{"formula": "CaMn2O4", "sg": "#57", "case": "element: Mn", "xc": "r2SCAN+U+V", "average Hubbard interaction ⟨U⟩ by the linear-response (LR) method at the r2SCAN level [eV]": 6.45, "average metal–ligand intersite Hubbard V from linear response (r2SCAN) [eV]": 0.99}